Computed values

Formula & Space group & System & Theory & Remark & Result \\
\hline
L12 HfIr$_{3}$ & - & - & r²SCAN + SOC & not checked against measurements & electron-phonon coupling constant λ 0.342; transport electron-phonon coupling constant λ_tr 0.339; logarithmic average phonon energy ω_log 16.4 meV \\
the reaction Sc(CH3C(CH2)CH3)Cp2* → ScCp2* + CH3C(CH2)CH3* on Al/Sc-terminated Al3Sc(111) & - & - & RPBE//rev-vdW-DF2 & this method puts whole depositions too far uphill & reaction energy (each species adsorbed separately) -0.38 eV \\
amorphous InGaZnO4 & - & O atom (bonded to 2 In, 1 Ga and 1 Zn; 3.35 Å from the defect) at an O vacancy (charge +2; the missing O was bonded to 1 In, 1 Ga and 1 Zn; nearest metals Ga at 2.3 Å, In at 2.5 Å, Zn at 2.7 Å, Ga at 2.7 Å and Ga at 3.2 Å) & r2SCAN meta-GGA & not checked against measurements; a learned potential made the glass; without the cell's charged background, about 0.2 eV higher per unit of positive charge; with the core hole its sign may differ & initial-state O 1s binding-energy shift (relative to its element's mean in the defect-free film) 0.09 eV; initial-state O 1s binding-energy shift (relative to the same atom without the defect) 0.18 eV \\
perovskite SrTiO$_{3}$/BaTiO$_{3}$ (111) superlattice & - & alternating layers 1 and 1 cation planes thick, mechanically free & DFT-LDA & not checked against measurements & energy relative to 0.5 perovskite SrTiO3 + 0.5 perovskite BaTiO3 42.2 meV per formula unit \\
TaF$_{5}$/hydroxylated m-ZrO$_{2}$($\bar{1}$11), bridging OH density 4.5 nm⁻² & - & molecular adsorbate, areal density 0.75 nm⁻² & r²SCAN+rVV10 & a bond of the surface opens & net Bader charge on the adsorbate -0.34 e; vacuum level shift on adsorption 0.88 eV \\
GaN(0001) with 0.75 ML OH and 0.25 ML H$_{2}$O on the top-layer Ga atoms & - & band of the scissor of OH2 bonded to Ga (the lower in wavenumber of 2 such; 2 modes per cell), supercell cross-section 1.0 nm² & GGA-PBEsol & the slab has an unscreened polarization field & harmonic wavenumber (intensity-weighted mean) 1454 cm-1 \\
amorphous oxide with a metal composition of In:Ga:Zn = 2:1:3 & - & O atom (bonded to 3 In and 1 Zn; to 2 In, 1 Ga and 1 Zn without the defect; 3.37 Å from the defect) at interstitial H (charge +1; as a hydroxyl; nearest metals Zn at 2.4 Å, Zn at 2.4 Å, In at 2.7 Å, In at 2.8 Å and In at 2.8 Å) & HSE06 on r²SCAN geometries & such values missed their lab check; a learned potential made the glass & quadrupole coupling C_Q of ¹⁷O 1.61 MHz \\
the gas-phase abstraction Ru(CH2CHCHCH2)(PhEt) + CH3 → Ru(cyclo[C(CHCH3)CHCHCHCHCH])(CH2CHCHCH2) + CH4 & - & PhEt: ethylbenzene & ωB97X-D3(BJ) & - & Hirshfeld charge on the Ru in the first product 0.33 e; C-H distance (new bond in the second product) 1.10 Å; C-H Mayer bond order (new bond in the second product) 1.00; Hirshfeld charge on the C in the second product -0.17 e \\
the reaction SiClI* → SiI* + Cl* on Ru/Si-terminated CsCl-type RuSi(110) & - & - & RPBE//rev-vdW-DF2 & - & activation barrier from the adsorbed reactant 0.60 eV \\
Cl⁺ fragment ion production via e⁻ + SiCl$_{2}$(NH$_{3}$) → SiCl(NH$_{3}$) + Cl⁺ + 2e⁻ in the gas phase & - & - & r²SCAN-D4//ωB97X-D3(BJ) & not checked against measurements & thermochemical threshold energy at 0 K 17.42 eV \\
a-SiOCN containing 11 at.% H (Si$_{40}$O$_{40}$N$_{18}$C$_{10}$H$_{14}$ cell) & - & reaction Si-O + H2 → Si-H + H-O of one molecule with one Si-O bond, one representative 1.63 Å bond in a 126° Si–O–Si linkage, with 2 O, 1 N and 1 C ligands on the attacked Si and 2 Si on the leaving O & transition-state theory on r²SCAN+rVV10 & not checked against measurements; the glass is a bond-switching model; the attacked bond doesn't fully break; no tunnelling or back reaction & log10 of the prefactor in s⁻¹ (including the zero-point term, 900 °C) 10.7 \\
a Si dangling bond (backed by three Si) near the interface of Si2N2O on Si(001) & - & 1.0 Å into the Si from interface 2, total charge 0, reaction: Si-H → H in one of that atom's back bonds & HISS + transition-state theory with a kT/h prefactor & one path at one site in one model; the same calculation in HSE06 missed its lab check & log10 of the zero-point-corrected forward rate per second (at 125 °C) -9.6; log10 of the zero-point-corrected forward rate per second (at 400 °C) -0.2; log10 of the zero-point-corrected reverse rate per second (at 125 °C) 9.1; log10 of the zero-point-corrected reverse rate per second (at 400 °C) 10.9 \\
atomic I adsorbed on Si-terminated TaSi2(10-12) precovered with 6.5 I per nm² & - & 1.53 nm² cell & rev-vdW-DF2 & the search may have missed a lower arrangement of the layer & net Bader charge on the adsorbate -0.28 e; work function change on adsorption -0.07 eV; highest harmonic wavenumber of the adsorbate 146 cm-1 \\
polar Pca2₁ phase of HfO$_{2}$ with 6.25 cat.% Sr and compensating vacancies on 3.12% of O sites, the Sr filling adjacent cation planes perpendicular to b in turn & - & Hf$_{30}$Sr$_{2}$O$_{62}$ supercell, cell shape and volume relaxed to zero stress & r²SCAN+rVV10 & - & effective coordination number of Sr 6.9; mean bond length of Sr 2.476 Å; effective coordination number of Hf 6.5; mean bond length of Hf 2.122 Å; effective coordination number of O 3.3; mean bond length of O 2.124 Å \\
monoclinic HfO2 & P21/c & As on O's site, on the O site with 4 Hf neighbours at a mean 2.20 Å, net spin 1 μB at charge +4 and 0 μB at charge +3 & r2SCAN meta-GGA & it has rearranged away from the named sites; one charge is never the lowest (negative U); the host also self-traps holes; such barriers missed their lab check, and real ones can be far lower & classical capture barrier from the configuration-coordinate curves (hole capture at charge +3) 0.00 eV; Marcus capture barrier (hole capture at charge +3) 0.00 eV \\
polar orthorhombic (Pca21) HfO2 with Ti on 6.25% of the cation sites & - & (111) film at +2% biaxial strain, one quasi-random Hf30Ti2O64 cell, uniform polarization reversal with the polar and spacer layers swapping roles & GGA-PBEsol & not checked against measurements & switching barrier 44.1 meV per formula unit; energy of the reversed state relative to the start, with the dopants left in place 0.0 meV per formula unit; spontaneous polarization (half the charge switched along c) 46.3 μC/cm² \\
cleavage of bromine from surface-bound SiH$_{2}$Br, with SiH$_{2}$ and Br both staying adsorbed, on tetragonal MoSi$_{2}$(112) terminated by silicon & - & - & optB88-vdW//rev-vdW-DF2 & the same calculation in rev-vdW-DF2 missed its lab check & activation barrier from the adsorbed reactant 0.50 eV \\
Si(001)-(2×1):Cl & - & reaction SiH4(g) + Cl* → H* + SiH3Cl(g) (exchange with a surface group; the two bonds swap partners) at a surface Ge atom next to Ge, periodic surface cell, 2.36 nm² & r²SCAN+rVV10 & other bonds change too & length of the new H-Ge bond in the product 1.53 Å \\
Sb-doped 4H-SiC (P6₃mc, 3.0×10²¹ cm⁻³, 6.25% of C sites substituted) & - & periodic supercell, dopant charge state q = 0, h site next to 4 Si, undoped r2SCAN cell parameters, site point group 3m, SOC not included & r2SCAN meta-GGA & not checked against measurements; another form is close in energy, and other methods may prefer it; the valence band edge is ill-defined & mean energy of the majority-spin Sb p level in the valence band (above the valence band edge) -0.010 eV; bottom of the majority-spin Sb p level in the valence band (above the valence band edge) -0.260 eV; top of the majority-spin Sb p level in the valence band (above the valence band edge) 0.260 eV; filling of the majority-spin Sb p level in the valence band 100 %; share on Sb of the majority-spin Sb p level in the valence band 37 % \\
unsupported w-AlN(0001) film (P6_3mc, 7 cation layers) & - & (2×2) surface cell, OH⁻ on the positive face and H⁺ on the negative face, 3 of each added per 33 Å² & r²SCAN+rVV10 & not checked against measurements & mean bond length of N bound to 3 cations (at the polarization's negative face) 1.81 Å; mean Bader charge of N bound to 3 cations (at the polarization's negative face) -2.36 e; mean bond length of NH bound to 3 cations (at the polarization's negative face) 1.90 Å; mean Bader charge of NH bound to 3 cations (at the polarization's negative face) -1.63 e \\
α-cristobalite SiO$_{2}$(101) surface with 2.4 OSi(CH3)3 and 2.4 OH groups per nm² & - & Ta atom (bonded to 5 Cl, and to O of the surface) of intact adsorbed TaCl5, coverage 0.61 × 10¹⁴ cm⁻² & HSE06 ΔSCF on r²SCAN+rVV10 geometries & its lab check passed, but had no case like this; one of several forms of this termination; its calibration, in a metal, may not carry over; less sure, as electrons probably drifted into a level that the hole pulls down; less sure for a transition metal in a compound & core-level Ta 4f7/2 binding energy (from the vacuum level of the adsorbate-free surface, calibrated to one measured line) 32.24 eV \\
amorphous In-Zn oxide (In:Zn = 1:1) & - & In atom (neighbours O at 2.15, 2.15, 2.20, 2.21, 2.28 and 2.32 Å; nearest metal Zn at 3.11 Å; 3.64 Å from the defect) at interstitial H (charge 0; as H on metal; nearest metals Zn at 1.7 Å, In at 2.1 Å, Zn at 2.4 Å, Zn at 2.9 Å and In at 3.0 Å) & LAK on r²SCAN geometries & a learned potential made the glass; the structure isn't a minimum in HSE06; this form is never the stable one in HSE06 & net s spin on the atom (in its PAW sphere) -0.001 electrons; net p spin on the atom (in its PAW sphere) -0.001 electrons; net d spin on the atom (in its PAW sphere) 0.000 electrons \\
substitutional fluorine impurity (F_O) in amorphous In-Ga-Zn-O of composition In:Ga:Zn = 3:1:2 & - & site-averaged value & HISS & a learned potential made the glass; not checked against measurements; some sites trap no further electrons; some of its traps are shallow in r2SCAN, and may ionise in a larger cell & transition level below conduction band (+1/-1) -0.61 eV \\
Nb$_{2}$CAs MAX phase & #194 & cell and coordinates from the r²SCAN meta-GGA & LAK + Boltzmann transport with a constant mean free path & not checked against measurements & transverse orbital magnetoresistance Δρ/ρ (averaged over three axes, with field times mean free path at 100 T nm) 0.78 %; transverse orbital magnetoresistance Δρ/ρ (averaged over three axes, with field times mean free path at 1000 T nm) 26 %; longitudinal orbital magnetoresistance Δρ/ρ (averaged over three axes, with field times mean free path at 100 T nm) 0.49 %; longitudinal orbital magnetoresistance Δρ/ρ (averaged over three axes, with field times mean free path at 1000 T nm) 14 % \\
uncovered (0001) face of ruthenium & - & O atom (in O3Ru; bonded to Ru) of the adsorbed product of the step RuO4 → RuO3* + O*, coverage 0.99 × 10¹⁴ cm⁻² & r²SCAN+rVV10 & the product may have lower forms & bond length O-Ru 1.67 Å; height above the adsorbate-free surface's top heavy atom 3.4 Å \\
asymmetric 46.4° grain boundary (12 -11 5)/(16 -3 -5) (Σ29) in fcc Al & - & - & r2SCAN meta-GGA & not checked against measurements; a lower structure may exist; sensitive to the k-points & grain boundary energy 0.63 J/m² \\
abstraction AlF$_{3}$(g) + SiH$_{3}$(g) → AlF$_{2}$(g) + SiH$_{3}$F(g) & - & - & transition-state theory with Eckart tunneling on ωB97M-V//ωB97X-D3(BJ) & - & log10 of the rate constant in cm³ molecule⁻¹ s⁻¹ (100 °C, high-pressure limit) -15.1; log10 of the rate constant in cm³ molecule⁻¹ s⁻¹ (200 °C, high-pressure limit) -14.6; log10 of the rate constant in cm³ molecule⁻¹ s⁻¹ (300 °C, high-pressure limit) -14.2; log10 of the rate constant in cm³ molecule⁻¹ s⁻¹ (400 °C, high-pressure limit) -13.9 \\
thermal ALD of RuAl on Al-terminated RuAl(100) from Ru(C6H6)(chd), then Al(CH3)3 & - & doses: 10 Pa for 2 s then 100 Pa for 10 s, with 5 s purges, chd: 1,3-cyclohexadiene & a mean-field microkinetic model on RPBE//rev-vdW-DF2 (worse than guessing on published processes) & this model missed its lab check; growth from the precursor alone may be false; the model has no sink for the precursor's carbon, so any that stays limits growth; no growth of RuAl; that may be false, as this functional puts deposition too far uphill; not yet steady & net Al growth per cycle (300 °C) 0.060 atoms/nm²; net Ru growth per cycle (300 °C) 0.00 atoms/nm² \\
isolated Na⁰–Lu⁰ atom pair & - & lowest electronic state found, relative to the separated-atom limit & scalar-relativistic PBE0 & not checked against measurements & interaction energy (2 Å apart) 2.880 eV; interaction energy (2.2 Å apart) 1.634 eV; interaction energy (2.4 Å apart) 0.925 eV; interaction energy (2.6 Å apart) 0.402 eV; interaction energy (2.8 Å apart) 0.018 eV; interaction energy (3 Å apart) -0.201 eV \\
(110) surface of molybdenum with a 2×1 superstructure of oxygen in threefold hollows at half-monolayer coverage & - & C atom (bonded to H, N and 2 C; one of 2 alike) of intact adsorbed SiH3(NiPr2), coverage 0.89 × 10¹⁴ cm⁻² & PBEsol ΔSCF on r²SCAN+rVV10 geometries & not checked against measurements; at best metastable, as a reacted form is lower; the hole is probably overscreened in this small cell & core-level C 1s binding-energy shift (relative to C bonded to H, N and 2 C in gaseous SiH3(NiPr2), after adding the adsorbate-free surface's work function) -0.16 eV \\
amorphous oxide with a metal composition of In:Ga:Zn = 1:1:2 & - & Ga atom (bonded to 4 O; 3.69 Å from the defect) at an O vacancy (charge +2; the missing O was bonded to 1 In, 1 Ga and 2 Zn; nearest metals Zn at 2.4 Å, In at 2.4 Å, Zn at 2.6 Å, Ga at 2.8 Å and Ga at 3.6 Å) & r2SCAN meta-GGA & not checked against measurements; a learned potential made the glass; includes a lasting rearrangement of the glass; without the cell's charged background, about 0.2 eV higher per unit of positive charge; with the core hole its sign may differ & initial-state Ga 1s binding-energy shift (relative to its element's mean in the defect-free film) 0.24 eV; initial-state Ga 1s binding-energy shift (relative to the same atom without the defect) 0.33 eV \\
HCN adsorption complex on clean Cu(111) & - & molecular adsorbate, areal density 1.14 nm⁻² & r²SCAN+rVV10 & this method missed its lab check & adsorption energy (negative if bound) -0.66 eV \\